First-principles data

optB88-vdW run on SnCSi10 in C222, No. 21 (remark: doubtful: the gap is so narrow that the bands may be inverted) finished: direction-averaged hole mass mh (harmonic mean) = 0.319 m_e
PBEsol run on Ga3Al3As5Sb in P3m1, No. 156, neutral vacancy on the arsenic sublattice (site 2 of 5), cell size N_atoms = 36 (remark: doubtful: the moment doesn't fit the electron count, so bands are partly filled on this k-mesh) finished: total spin magnetic moment of the cell = 0.648 μB, largest single-site spin moment (m_max) = 0.034 μB